First-principles data

crystal	space group	measured	theory	remark	E_f [eV per atom]
AuAlS2	R-3m, No. 166	-	DFT (r2SCAN)	-	-0.9
Ta3NbW2	P4/mmm, No. 123	-	DFT (r2SCAN)	-	-0.1
Mg2Cd2HgSeTe4	Cm, No. 8	-	DFT (PBEsol)	-	-0.5
Ga4PAs2Sb	P-42m, No. 111	-	vdW-DF3-opt2	-	-0.3
Cs2SrZn2S4	C2/m, No. 12	-	PET-OMAD-S+D3(BJ) (machine-learned potential)	-	-1.4
Hf2SnN	R3m, No. 160	-	hybrid DFT (HSE06)	-	-1.0
Ag2ZnSiTe4	I-4	-	PET-OMat-S (machine-learned potential)	-	-0.2
KBC	P63/mmc, No. 194	-	hybrid DFT (HSE06)	doubtful: it includes the strain energy of another functional's geometry	0.3
CaLaRhNi	Amm2, No. 38	-	optB88-vdW	doubtful: it includes the strain energy of another functional's geometry	-0.4
Pb2SeS	C2/m, No. 12	-	PET-OMAD-S (machine-learned potential)	-	-0.5
Sr6GeO8	Fm-3m, No. 225	-	SevenNet-0+D3(BJ) (machine-learned potential)	-	-2.7
Pb5CdSe3Te3	P3m1, No. 156	-	PET-MAD-S 1.6 (machine-learned potential)	-	-0.6
Ca2SF2	P-3m1, No. 164	-	DFT (PBEsol)	-	-3.2
PbVAsO6	P312, No. 149	-	r2SCAN+rVV10	-	-1.8
Mg5S3SeTe	R3m	-	DFT (PBEsol)	-	-1.2
RbFeSe2	I-4m2, No. 119	-	OFR2	not the ground state; doubtful: it includes the strain energy of another functional's geometry	-0.5
Lu2TaNbO8	I-4, No. 82	-	BLYP	-	-3.4
BaAlBO3F2	P63/m	-	hybrid DFT (HSE06)	doubtful: it includes the strain energy of another functional's geometry	-3.3
Mg3La3Sc3CdIn2	Imm2	-	r2SCAN+SOC	doubtful: it includes the strain energy of another functional's geometry	-0.3
BePb2SSe2	P-3m1, No. 164	-	TM	-	-0.4
Mg4ZnTe5	I-4m2	-	hybrid DFT (HSE06)	doubtful: it includes the strain energy of another functional's geometry	-0.9
IrGe2	Fm-3m, No. 225	-	MS-PBEl	-	-0.3
Pt2Si2S3O3	Cm, No. 8	-	rSCAN	doubtful: it includes the strain energy of another functional's geometry	-1.2
TaNbRuN3	Amm2, No. 38	-	RPA@r2SCAN	doubtful: it includes the strain energy of another functional's geometry	-0.6
Mn3FeAl4	P4/mmm, No. 123	-	SevenNet-0 (machine-learned potential)	-	-0.3
NbWGeC3	P3m1, No. 156	-	PET-MAD-S 1.6 (machine-learned potential)	-	0.4
Pd5GaSe	P4/mmm, No. 123	-	rSCAN	doubtful: it includes the strain energy of another functional's geometry	-0.4
NaBiHf2O6	Imm2	-	r2SCAN+D3(BJ)-ATM	-	-2.9
molybdenum phosphide	Fm-3m, No. 225	-	RPA@r2SCAN	-	0.0
In5AlN6	P31m	-	revTPSS	doubtful: it includes the strain energy of another functional's geometry	-0.1
InGa6Sb7	R3m, No. 160	-	r2SCAN+D3(BJ)-ATM	-	-0.2
BaSi2	I41/amd	BaSi2 (Pnma): formation enthalpy -36.6 kcal/mol (298 K)	SCAN	doubtful: it includes the strain energy of another functional's geometry	-0.3